| Compound | Symmetry | Case | Functional | Result | expt. |
|---|---|---|---|---|---|
| Nd3Au3Sb4 | I-43d | - | r2SCAN | density 9.80 g/cm³; decomposition energy (negative if stable) -59 meV/atom | - |
| KO<sub>9</sub>RbSi<sub>4</sub> | #2 | - | HSE06 | calculated energy gap 5.7 eV | - |
| KNbO<sub>2</sub> | #194 | face: (0 0 1) | r2SCAN+rVV10 | weighted surface energy of the Wulff shape 1.06 J/m^2; dominant facet family's share of the equilibrium crystal shape (ECS) area 50 %; particle flatness (Wulff model) 1.72; crystal elongation from the Wulff construction 1; sphericity (Wulff construction) 0.85; formation energy E<sub>f</sub> of 5 nm NPs -2.277 eV/atom | - |
| AlGeMgO<sub>6</sub>Y | #73 | - | HSE06 | calculated energy gap 5.4 eV | - |
| Nb<sub>6</sub>O | #70 | (012)-oriented surface | PBEsol | WF 4.0 eV | - |
| BTa | #62 | (111)-oriented surface | r2SCAN | WF 4.8 eV | BTa (Cmcm): work function 2.89 eV |
| Cu₂GaBTe₄ | I4̄, No. 82 | - | HSE06 | calculated lowest direct bandgap 1.92 eV | - |
| FeO<sub>6</sub>TaTi | #43 | - | r2SCAN+U | maximum local magnetic moment 4.00 μ_B; saturation magnetic polarisation J<sub>s</sub> 0.00 T; ferromagnetic stabilization energy relative to the lowest competing magnetic order -4 meV per magnetic atom | - |
| Cd6SnO8 | Fm-3m | - | HSE06 | magnetic moment 0.0 Bohr magnetons per atom | - |
| Be<sub>2</sub>Pt<sub>3</sub>Y | #191 | - | PBEsol | bulk elastic modulus 183 GPa | - |
| Cs3Al11O18 | P-3m1 | - | r2SCAN+rVV10 | magnetic moment 0.0 Bohr magnetons per atom | - |
| ordered Cd<sub>0.5</sub>Zn<sub>0.5</sub>Se<sub>0.5</sub>S<sub>0.5</sub> | #17 | - | r2SCAN, without spin-orbit coupling, at 300 K | electron effective mass for density of states calculations 0.14 m_e; m*<sub>DOS</sub>,h 0.84 m_e | - |
| CrCs<sub>4</sub>Li<sub>4</sub>Mo<sub>3</sub>O<sub>16</sub> | #215 | - | HSE06 | calculated energy gap 4.7 eV | - |
| FGdHf<sub>7</sub>O<sub>15</sub> | #1 | - | r2SCAN | calculated energy gap 4.7 eV | - |
| As<sub>2</sub>S<sub>2</sub>SiZn<sub>3</sub> | #115 | - | r2SCAN | enthalpy of formation -0.6 eV/atom | - |
| Pd3B | Pnma | - | r2SCAN | bulk elastic modulus 191 GPa | - |
| Ni<sub>6</sub>SnW | #59 | - | r2SCAN | shear modulus of elasticity 86 GPa; modulus of elasticity 229 GPa | - |
| SeSi | #14 | start: r²SCAN | G₀W₀@r2SCAN | smallest direct quasiparticle gap from G0W0 on top of r2SCAN 1.48 eV; offset of the smallest direct gap above the band gap in G0W0 starting from r2SCAN 0.00 eV | - |
| Ba<sub>2</sub>CaO<sub>6</sub>W | #225 | - | r2SCAN | shear modulus of elasticity 71 GPa; modulus of elasticity 179 GPa | - |
| Ag<sub>3</sub>BS<sub>3</sub> | #161 | - | HSE06 | calculated energy gap 1.6 eV | - |
| AuO<sub>2</sub>Sr | #12 | point defect H<sub>i</sub> | r2SCAN, against HSE06's band edges | donor ionization energy ΔE<sub>D</sub> from the conduction band edge 1.32 eV; depth of the deepest CTL from the closest band edge 1.32 eV; acceptor charge transition level referenced to the VBM 1.56 eV; defect formation energy of the +1 hydrogen interstitial at the valence band edge with respect to gaseous H<sub>2</sub> -0.75 eV | - |
| CaCeIrO<sub>6</sub>Sr | #4 | - | r2SCAN+U | magnetic moment 0.1 Bohr magnetons per atom | - |
| Ir<sub>3</sub>P<sub>2</sub>SiZr<sub>3</sub> | #62 | - | r2SCAN | decomposition energy (negative if stable) -9 meV/atom; density of states at the Fermi energy 0.36 per eV per atom | - |
| PtAg3 | I4/mmm | (101) surface | r2SCAN | WF 4.3 eV | - |